Simulation summary

Re(0001) with adsorbed TiCl4 and no other surface species or termination layer (associative (non-dissociative) adsorption at 0.95 nm⁻²) was studied in rev-vdW-DF2, where its shortest Ti-Re bond length between adsorbate and surface equals 2.58 Å.